When a N atom occupying a C lattice site adjacent to O in an interstitial position in 4H-carborundum (space group P63mc, No. 186) (4H polytype, charge 0, spin 1/2, on the quasi-cubic site of C, about Cs symmetry, nucleus: Si with 4 C at 1.88 to 1.89 Å, 2.71 Å from the atom with the most spin, mean of 2 alike) is calculated with PBEsol on HSE06 geometries (remark: this charge is never the stable one), the N↑ − N↓ in the atom's Voronoi cell is 0.039 electrons. When Nb in an interstitial position in elemental silicon-I (charge +2, spin 3/2, about Td symmetry, nucleus: Nb with 10 Si at 2.49 to 2.79 Å, part of the defect and with the most spin) is calculated with DD-PBE0 on HSE06 geometries (remark: sensitive to the k-mesh), the N↑ − N↓ in the atom's Voronoi cell is 1.022 electrons. We ran hybrid DFT (HSE06) on a B atom occupying a Si lattice site adjacent to a F atom occupying an O lattice site in alpha-quartz silicon(IV) oxide (space group P3221, No. 154) (charge -1, spin 1/2, about C1 symmetry, nucleus: F with 1 B at 1.48 Å, part of the defect, 2.1 Å from the atom with the most spin) (remark: this charge is never the stable one) and found that its N↑ − N↓ in the atom's Voronoi cell is 0.107 electrons, its site-projected net spin of s character (PAW sphere) is 0.010 electrons and its spin-up minus spin-down p occupation in the atom's PAW sphere is 0.049 electrons. When an In atom occupying a Hf lattice site adjacent to a missing O atom in m-hafnium(IV) oxide (charge -2, spin 1/2, on the O site with 3 Hf at a mean 2.08 Å, about C1 symmetry, nucleus: In with 3 O at 2.17 to 2.36 Å, part of the defect, 3.06 Å from the atom with the most spin) is calculated with PBEsol on HSE06 geometries, the N↑ − N↓ in the atom's Voronoi cell is 0.048 electrons. When a P atom occupying a Si lattice site adjacent to a missing N atom in β-trisilicon tetranitride (charge -1, spin 1/2, on the N site with 3 Si at a mean 1.74 Å, about C1 symmetry, nucleus: Si with 4 N at 1.71 to 1.74 Å, 3.03 Å from the atom with the most spin) is calculated with hybrid DFT (HSE06) (remark: this charge is never the stable one), the N↑ − N↓ in the atom's Voronoi cell is 0.011 electrons, the site-projected net spin of s character (PAW sphere) is 0.003 electrons, the spin-up minus spin-down p occupation in the atom's PAW sphere is 0.005 electrons and the d-orbital spin population in the atom's PAW sphere is 0.001 electrons.